First-principles data

| Crystal | Case | Theory | Remark | Result |
|---|---|---|---|---|
| pristine TiN(100) | reaction C2F3O2* → C2F3O* + O* at a full inhibitor layer of CF3COOH (bound by CF3COOH → C2O2F3* + ½ H2; 5.6 per nm²), surface cell area 1.78 nm² | transition-state theory on optB88-vdW//r2SCAN+rVV10 | r2SCAN+rVV10 missed its lab check on layers' densities and losses; with estimated vibrations | log10 of the rate constant of the forward reaction in s⁻¹ (250 °C) -11.0 |
| amorphous Si₃N₄ with 4.3×10¹⁴ cm⁻² NH₂ and 4.3×10¹⁴ cm⁻² NH | reaction [C2H4S2]H* + Hf(NMe2)4 → [C2H4S2]Hf(NMe2)3* + HNMe2 (Hf(NMe2)4 = tetrakis(dimethylamido)hafnium) at a full inhibitor layer of 1,2-ethanedithiol (bound by ethanedithiol + NH2* → C2H5S2* + NH3; 3.4 per nm²), 1.16 nm² supercell, gas pressure 10 Pa | transition-state theory on r2SCAN+rVV10 | not checked against measurements; its edge-sharing tetrahedra may be unusually reactive; one patch of a glass that a learned potential made; the reference layer relaxed to a lower form; the slab has a lower form; the top may be a constrained point on the way into the layer; with estimated vibrations | log10 of the net rate per site in s⁻¹, ignoring competing reactions (150 °C) 4.0; log10 of the net rate per site in s⁻¹, ignoring competing reactions (250 °C) 3.0; log10 of the net rate per site in s⁻¹, ignoring competing reactions (350 °C) 2.0 |
| pristine Co(0001) | reaction [C4H10O3P]* + Ru(tmm)(CO)3 → [C4H10O3P]Ru(tmm)(CO)2* + CO (Ru(tmm)(CO)3 = tricarbonyl(trimethylenemethane)ruthenium) at a full inhibitor layer of butylphosphonic acid (bound by BuPO3H2 → PC4H10O3* + ½ H2; 5.4 per nm²), 1.47 nm² supercell, gas pressure 10 Pa | transition-state theory on optB88-vdW//r2SCAN+rVV10 | not checked against measurements; a structure isn't fully relaxed; from a constrained structure, not a true saddle; with estimated vibrations | log10 of the rate constant of the reaction from the adsorbed state in s⁻¹ (250 °C) -51.5 |
| amorphous HfO₂ at a coverage of 6.7 OH/nm² after conversion of one O-H* site to O-Mo(NMe₂)₃* by Mo(NMe₂)₄ with release of HNMe₂ | H2 adsorbed, surface cell area 1.19 nm² | HSE06-D3(BJ)//r2SCAN+rVV10 | not checked against measurements; one patch of a glass that a learned potential made; the precursor's own reaction is doubtful | molecular adsorption energy (negative if bound) -0.13 eV |
| pristine Cu(111) | tricarbonyl(1,3-cyclohexadiene)ruthenium adsorbed on a full inhibitor layer of pyridine (bound by pyridine → C5H4N* + ½ H2; 4.7 per nm²), surface cell area 1.48 nm² | r2SCAN+rVV10 | - | shortest distance from the molecule's C to an inhibitor's H 2.67 Å; height of the precursor's Ru above the undisturbed layer's top heavy atom 3.7 Å; net Bader charge of the adsorbed molecule -0.02 e |
| amorphous SiO₂ with 4.1×10¹⁴ OH/cm² | reaction Ru(tmm)(CO)3 → Ru(tmm)(CO)2* + CO (Ru(tmm)(CO)3 = tricarbonyl(trimethylenemethane)ruthenium) at a full inhibitor layer of 1,3-diisopropylimidazol-2-ylidene (bound by IiPr + H* → C9H17N2*; 0.7 per nm²), surface cell area 1.45 nm² | optB88-vdW//r2SCAN+rVV10 | not checked against measurements; one patch of a glass that a learned potential made; the slab has a lower form | reaction energy (from the separated reactants to the adsorbed products) -0.07 eV; reaction energy (from the separated reactants to the separated products) 0.32 eV |
| bare Ru(0001) | reaction TiBr4 → TiBr3* + Br* at a full inhibitor layer of aniline (bound by aniline → C6H6N* + ½ H2; 1.9 per nm²), less one molecule per cell,, 1.57 nm² cell, gas at 10 Pa | transition-state theory on rev-vdW-DF2//r2SCAN+rVV10 | not checked against measurements; from a constrained structure, not a true saddle; with estimated vibrations | log10 of the reaction probability per collision (400 °C) 0.0 |
| amorphous TiO₂ with 4.1×10¹⁴ OH/cm² | reaction O-[C3H9Si]* + TiCl4 → O-TiCl3* + [C3H9Si]Cl at a full inhibitor layer of (dimethylamino)trimethylsilane (bound by SiMe3(NMe2) + H* → SiC3H9* + C2H7N; 3.4 per nm²), less one molecule per cell,, 1.46 nm² supercell, gas pressure 10 Pa | transition-state theory on r2SCAN+rVV10 | not checked against measurements; one patch of a glass that a learned potential made; with estimated vibrations | log10 of the net rate per site in s⁻¹, ignoring competing reactions (150 °C) -4.0; log10 of the net rate per site in s⁻¹, ignoring competing reactions (250 °C) -3.4; log10 of the net rate per site in s⁻¹, ignoring competing reactions (350 °C) -3.0 |